| formula | space group | case | theory | remark | result | measured |
|---|---|---|---|---|---|---|
| ordered BaZr0.5Ti0.5O3 | P4/mmm | 1 + 1 superlattice | MS-PBEl | - | electron band mass 0.75 m_0 | - |
| CsCN (caesium cyanide) | R3m | - | DD-PBE0 | - | E_onset (α = 10 μm⁻¹) 9.573 eV; spectral reflectance at 589 nm 4.235 %; refractive index at 589 nm 1.518; Im(ñ) at 589 nm 0.000; refractive index at 193 nm 1.618; Im(ñ) at 193 nm 0.000 | - |
| MnNiSeS | Pmm2 | 1 + 1 superlattice | r2SCAN | - | spectral reflectance at 589 nm 41.24 %; refractive index at 589 nm 2.427; Im(ñ) at 589 nm 2.186; refractive index at 193 nm 1.613; Im(ñ) at 193 nm 1.410 | - |
| LaYAl2O6 | P4/mmm | 1 + 1 superlattice | HSE06 | doubtful | hole conductivity effective mass (directional harmonic mean) 0.810 m_0 | - |
| TaNbNi3 | P4mm | 1 + 1 superlattice | r2SCAN | - | volume per atom 13.5 Å³/atom | - |
| VPt4 | I4/m | - | MS-B86bl | - | DOS near EF (about ±0.4 eV) 1.118 states/eV per atom | - |
| ordered BaAl0.5Ga0.5SnH | P3m1 | 1 + 1 superlattice | r2SCAN | - | volume per atom 24.3 Å³/atom | - |
| BaNiS3 | P63/mmc | - | MACE-MPA-0 (machine-learned potential) | - | volume per atom 21.3 Å³/atom | - |
| ScZrN2 | P4/mmm | - | r2SCAN | - | crystallographic density Dx 5.806 g/cm^3; average distance from each atom to its closest neighbor 2.271 Å; a 3.215 Å; c-axis length 4.542 Å; mean separation ⟨d⟩ between zirconium and its 6 closest neighbors 2.273 Å | - |
| NaCdInS3 | Cm | - | HSE06 | - | crystallographic density Dx 3.615 g/cm^3; average distance from each atom to its closest neighbor 2.501 Å; a 14.05 Å; lattice constant b 4.099 Å; c-axis length 6.143 Å; lattice angle β of the conventional cell 115.9 degrees | - |
| Heusler Co2MnGa | Fm-3m | - | LDA | - | DOS near EF (about ±0.4 eV) 0.803 states/eV per atom; spin polarization near EF 56.29 %; maximum site-projected spin moment 2.544 Bohr magnetons | ordered moment 3 μB (L21, for Mn) |
| ordered Mn2CoSn0.5Si0.5 | P-4m2 | 1 + 1 superlattice | PBEsol | doubtful | DOS near EF (about ±0.4 eV) 0.815 states/eV per atom; spin polarization near EF 48.17 %; maximum site-projected spin moment 3.006 Bohr magnetons | - |
| K2CeI5Br | Cm | - | r2SCAN | - | E_f -1.70 eV/atom | - |
| D022 TaAl3 | I4/mmm | - | RPA@r²SCAN | - | E_f -0.35 eV/atom | formation enthalpy -26.1 kcal/mol (298 K) |
| KEuO2 | R-3m | - | MS-PBEl | - | volume per atom 17.4 Å³/atom | - |
| TaNbS4 | P-3m1 | 2 + 2 superlattice | LDA+SOC | - | DOS near EF (about ±0.4 eV) 0.505 states/eV per atom | - |